RhLi7 (Fm-3m) by HSE12s -> density of states within about 0.2 eV of the Fermi level 0.345 states/eV per atom
Ga5AlP2Sb4 (C2), -2.4% isotropic strain within the (001) plane by r2SCAN -> hole mass (harmonic mean over directions) 0.153 m_e, energy relative to the unstrained cell 10.66 meV/atom, mean in-plane stress, positive in tension -2.814 GPa